Task: estimate the DFT-r2SCAN result for Ba interstitial in a-SiO2 (for q = +2, averaged over cells with only the lowest-energy site of each counted) (remark: this method missed its lab check; a learned potential made the glass).
Answer: distance from Ba to its nearest atom 2.73 Å

Q: What does DFT-r2SCAN give for one extra Ba atom in 7% F fluorosilicate glass (SiOF) (for q = +2, averaged over cells with only the lowest-energy site of each counted) (remark: this method missed its lab check; the glass is a bond-switching model)?
A: The distance from Ba to its nearest atom is 2.71 Å.

Q: What does DFT-r2SCAN give for an extra Ba atom in organosilicate glass (SiCOH) with two methyl groups to three Si (charge +1, mean over cells' lowest sites) (remark: this method missed its lab check; the glass is a bond-switching model)?
A: The distance from Ba to its nearest atom is 2.86 Å.